indium(III) sulfide [Fddd], temperature: 300, carriers: electrons, doping: 19 by r2SCAN meta-GGA → ratio of the best axis's peak power factor with electrons at 300 K by AMSET to the worst axis's at that doping 20.0, peak figure of merit with electrons at 300 K for an assumed lattice 0.13, electrons' deformation potential 0.7 eV, electronic permittivity, as AMSET was given it 7.2, static permittivity, as AMSET was given it 24.6, polar phonon's effective energy 30 meV
MgTiON [P4/mmm] by r2SCAN meta-GGA → contrast of the reflectance between polarisations at 633 nm 77 points, mean ε2 of the transitions between bands from 800 to 2500 nm 8.8, mean absorption of a small sphere in water from 700 to 1350 nm 13.0 μm² per μm³, mean absorption of a small sphere in water from 400 to 700 nm 32.1 μm² per μm³
K5MnZrNbO5F6 [P-421m] by r2SCAN+rVV10 → shear modulus 36 GPa, Young's modulus 95 GPa
Ac2Ag3Al5 [P4mm] by DFT (PBEsol) → volume 21.8 Å³/atom